{"formula": "BaAg₂GeTe₃S", "sg": "P1, No. 1", "xc": "r²SCAN+SOC", "remark": "The undoped crystal's own electrons and holes change the coefficient by 10 μV/K or more up to 10¹⁹ per cm³ at 600 K and up to 10¹⁹ at 900 K, and the second set's often at heavier doping and lower temperature too. Those values, of which some even have their sign reversed, hang on the gap, and on giving electrons and holes the same relaxation time. r2SCAN usually makes a gap too narrow. HSE06 gives these bands a gap of 0.65 eV", "intrinsic conductivity normalised by the relaxation time τ at 300 K [×10¹⁸ per Ω m s]": 0.0076, "intrinsic conductivity normalised by the relaxation time τ at 600 K [×10¹⁸ per Ω m s]": 0.24, "intrinsic conductivity normalised by the relaxation time τ at 900 K [×10¹⁸ per Ω m s]": 0.97}
{"formula": "Ca₄AsNSe", "sg": "I4mm, No. 107", "xc": "r²SCAN+SOC", "intrinsic conductivity normalised by the relaxation time τ at 600 K [×10¹⁸ per Ω m s]": 1.6e-05, "intrinsic conductivity normalised by the relaxation time τ at 900 K [×10¹⁸ per Ω m s]": 0.0019}